Simulation summary

Ni4CuIn5 (P3m1) was studied in r²SCAN, where its density equals 8.557 g/cc, its ⟨dNN⟩ equals 2.592 angstrom, its cell length a equals 3.151 angstrom, its c lattice constant equals 19.68 angstrom and its avg. NN distance at the Ni site (12 neighbors) equals 2.878 angstrom.